First-principles data

Formula  Space group  System  Theory  Remark  Equilibrium activation energy of diffusion as an interstitial, from its most stable site (Ta-rich) [eV]  Equilibrium activation energy of diffusion as an interstitial, from its most stable site (Si-rich) [eV]
TaSi2  P6222  dissolved V, rich limits set by the pure elements or spontaneous vacancies, ignoring other compounds  RPBE on r²SCAN geometries  not checked against measurements  4.75  6.08